| Formula | System | Method | Vacuum level (VL) shift due to the adsorbate, referenced to the adsorbate-free surface [eV] |
|---|---|---|---|
| SiO2(101) (α-cristobalite, single SiOH: 4.9 nm⁻²) | intact adsorbed (2,4-dimethylpentadienyl)(ethylcyclopentadienyl)ruthenium, surface coverage 0.61 nm⁻² | r2SCAN on r2SCAN+rVV10 geometries | -0.73 |
| bare monoclinic HfO2(-111) | intact adsorbed EtOH, coverage 0.76 per nm² | r2SCAN on r2SCAN+rVV10 geometries | -0.48 |